First-principles data

monoclinic ordered Bi<sub>2</sub>S<sub>2.5</sub>Te<sub>0.5</sub> [C2/m] was studied in PBE+D3(BJ), where its mean bond length at the S site for 3-fold coordination equals 2.797 Å. Within LDA, Y4SeSTe4 [Imm2] is found to have a mean bond length at the S site for 3-fold coordination of 2.519 Å.